DFT results

Formula  System  Theory  Remark  F(adsorbate)-Ir(surface) bond distance [Å]  Δz above the uppermost heavy atom of the adsorbate-free surface [Å]
uncovered (111) face of iridium  F atom (bonded to Ir of the surface) of reacted SF4 (split into F3S (on Ir) and F (on Ir)), coverage 0.98 × 10¹⁴ cm⁻²  r2SCAN+rVV10  other products may be lower  1.94  2.0